Q: What does ωB97X-D3(BJ) give for the gas-phase reaction MoF6 + cyclo[NHSiH2NHSiH2] → Mo(cyclo[NSiH2NHSiH2])F5 + HF (second reactant: a molecular model of a silazane ring of two Si; surface modeled: silicon nitride)?
A: The reacting Mo-F bond length in reactant 1 is 1.82 Å, the MBO(Mo–F) for the reacting bond in the first reactant is 0.97 and the first reactant's Hirshfeld charge on molybdenum is 1.15 e.

Task: estimate the RPBE result for the Σ9 (7 7 10)/(-1 -1 14)[1-10] asymmetric tilt grain boundary in bcc Mo (remark: the same calculation in r2SCAN missed its lab check).
Answer: grain boundary energy 2.019 J m-2

Task: estimate the HSE06 on r²SCAN+rVV10 geometries result for HfO₂:Al (Pca2₁, 6.25% cation-site substitution, 1.56% of O sites vacant for charge balance) ((001) epitaxial film, -2% biaxial strain, alloy modeled by one Hf₃₀Al₂O₆₃ SQS) (remark: not checked against measurements).
Answer: calculated VBM–CBM gap (counting any defect levels) 5.50 eV

Task: estimate the ωB97M-V//ωB97X-D3(BJ) result for the gas-phase dissociative electron attachment e⁻ + MnOCl2 → MnCl2 + O⁻ (remark: not checked against measurements).
Answer: minimum energy thermochemically required for the reaction at 0 K 0.67 eV

Q: What does DD-PBE0 on r²SCAN+rVV10 geometries give for SrZrO₃ in its perovskite form ((001) film, +3% biaxial epitaxial strain, Pnma) (remark: not checked against measurements)?
A: The calculated VBM–CBM gap is 5.55 eV.

Task: estimate the r²SCAN+rVV10 result for Mn:ZrO₂ in the antipolar Pbca phase, 6.25 cation% Mn, with compensating V_O on 3.12% of O sites (relaxed lattice parameters and positions (zero stress), one Zr₃₀Mn₂O₆₂ SQS, no configurational averaging) (remark: not checked against measurements).
Answer: total energy difference with respect to the polar Pca2_1 polymorph -11.5 meV per formula unit

Task: estimate the transition-state theory on r²SCAN+rVV10 result for the reaction Ti(NMe2)4 → C8H23N4Ti* + H* (by C-H scission; Ti(NMe2)4 = tetrakis(dimethylamido)titanium) at a full inhibitor layer of aniline (bound by aniline → C6H6N* + ½ H2; 1.9 per nm²) on bare Ru(0001) slab (1.57 nm² surface unit cell, gas-phase pressure of 10 Pa) (remark: not checked against measurements; with estimated vibrations).
Answer: activation energy of the reaction from the adsorbed state, from the local Arrhenius slope at 250 °C 0.45 eV, log10 of the frequency factor for reaction of the adsorbed molecule in s⁻¹ at 250 °C 8.1, log10 of the rate constant from the adsorbed state in s⁻¹ at 250 °C 3.7, log10 of the rate constant of the reverse reaction in s⁻¹ at 250 °C 5.1 and base-10 logarithm of the reactive sticking coefficient, 250 °C -6.7

Q: What does LC-ωPBE-D3(BJ)/SMD//B3LYP-D4 give for Si-H bond oxidation by HO₂⁻ in water (Si cluster model SiH(SiH₃)₂-H) (1 further explicit water, etchant at 1 mol/L, multistep oxidation) (remark: this method missed its lab check; in ωB97M-V/SMD it lies below a neighboring minimum, so is no barrier from that side; with so few waters the separated reactants lie too high, so the etchant seems too reactive)?
A: The free energy of the Si–O bond-forming transition state TS1 relative to the isolated reactants at 25 °C is 30.3 kJ mol⁻¹.

Task: estimate the r²SCAN+rVV10 result for Sc-substituted wurtzite GaN (25% cation-site substitution) ((0001) epitaxial film, -1% biaxial strain, alloy modeled by one Ga₃₆Sc₁₂N₄₈ SQS).
Answer: density ρ 5.427 g cm⁻³, effective polar phonon frequency normal to the c axis 554 1/cm and effective polar phonon frequency for E ∥ c 499 1/cm

Q: What does LAK on r²SCAN geometries give for an H atom (neighbours Ga at 1.66 Å (which has 3 O), Zn at 1.96 Å (2 O), Zn at 2.04 Å (4 O); nearest O at 2.66 and 2.67 Å) at an O vacancy holding one H (charge 0; as H on metal; the missing O was bonded to 1 Ga and 2 Zn; nearest metals Zn at 1.9 Å, Ga at 1.9 Å, Zn at 2.2 Å, Ga at 2.8 Å and Zn at 2.9 Å) in amorphous InGaZnO4 (remark: not checked against measurements; a learned potential made the glass; the structure isn't a minimum in HSE06; this form is never the stable one in HSE06)?
A: The ¹H isotropic hyperfine parameter a is 49.1 MHz, the ¹H HFCC (smallest-magnitude principal component) is 43.0 MHz, the principal value of A(¹H) with the second-largest magnitude is 43.8 MHz and the largest-magnitude principal value of the ¹H hyperfine tensor is 60.6 MHz.

Q: What does a mean-field microkinetic model on optB88-vdW//rev-vdW-DF2 (worse than guessing on published processes) give for thermal ALD of TiAl on Al-terminated γ-TiAl(110) from Ti(N(CH3)2)2Cl2, then AlH3(N(CH3)3) (doses: 10 Pa for 2 s then 100 Pa for 10 s, with 5 s purges) (remark: this model missed its lab check; growth from the precursor alone may be false; the model has no sink for the precursor's carbon, so any that stays limits growth; some by-products' volatility is assumed; saturation is unsure, as dense layers rebuild the surface; growth, off the film's composition, with solid TiN favoured; the co-reactant alone keeps depositing its own metal)?
A: The net Al GPC at 200 °C is 1.7 atoms/nm² and the net Ti GPC at 200 °C is 0.61 atoms/nm².

Q: What does r2SCAN give for the sulfur–vacancy pair moving on the oxygen sublattice in ferroelectric orthorhombic hafnia (path: the lowest for long-range travel along one line, charge +2) (remark: a rival form or path lies close; not checked against measurements)?
A: The minimum eigenvalue of ΔPij = Pij(saddle) − ⟨Pij(ground state)⟩, averaged over orientations, P being the elastic dipole tensor (positive for expansion) is -1.6 eV, the middle principal value of the elastic dipole difference between the transition state and the orientational average of the ground state, positive for expansion is 8.7 eV and the maximum eigenvalue of the elastic dipole difference P_saddle − ⟨Pgs⟩, with ⟨ ⟩ the average over orientations (positive = expansive) is 14.1 eV.

Q: What does r²SCAN+rVV10//rev-vdW-DF2 give for the decomposition of adsorbed cyclo[CH₂CH₂CH₂CH₂CH₂CH] to adsorbed cyclo[CH₂CH₂CH₂CH₂CHCH] and adsorbed H on Si-terminated tetragonal MoSi₂(112) (remark: not checked against measurements)?
A: The surface reaction energy ΔE, each adsorbate in its own cell is 0.21 eV.

Task: estimate the r2SCAN result for a nitrogen interstitial (Nᵢ) in orthorhombic NiSi (nickel monosilicide) [No. 62] (ground-state configuration, N adjacent to 2 Si and 3 Ni) (remark: rough, from a coarse k-mesh).
Answer: Ω_rel 8.9 Å³

Q: What does r2SCAN give for tetragonal (P42/nmc) Hf0.5Zr0.5O2 with Eu on 6.25% of the cation sites and compensating vacancies on 1.56% of the O sites (stress-free, one quasi-random Hf15Zr15Eu2O63 cell) (remark: not checked against measurements; the tetragonal cell is distorted, and is tetragonal only on average)?
A: The pseudocubic short-axis length is 5.115 Å, the intermediate pseudocubic lattice parameter is 5.117 Å and the largest of the three pseudocubic cell lengths is 5.203 Å.

Q: What does ωB97X-D3(BJ) give for gaseous SiH2(OiPr)⁻ (singlet, anion of: dihydrido(isopropoxo)silicon)?
A: The ZPE is 3.064 eV.